We ran PBEsol+D3 on orthorhombic AgCl4H2Rb (I222) (remark: doubtful) and found that its hole effective mass (harmonic mean over directions) is 2.462 mₑ.